{"compound": "SiC", "space_group": "P63mc", "system": "Sb migration by the vacancy mechanism, 4H, on Si's site, paired with a vacancy of Si, charge +1, unpaired electrons: 2", "method": "DFT-r2SCAN", "migration energy for two-dimensional diffusion in the (0 0 1) plane [eV]": 5.91, "energy of the highest saddle point for an impurity jump [eV]": 5.09, "upper bound to the energy barrier for migration in three dimensions [eV]": 6.49}